Computed values

When gaseous SiH(NiPr2) (name: (diisopropylamido)hydridosilicon) is calculated with binary-encounter-Bethe (BEB) theory on G0W0 levels//ωB97X-D3(BJ) (remark: not checked against measurements), the incident electron energy at maximum ionization cross section is 69 eV.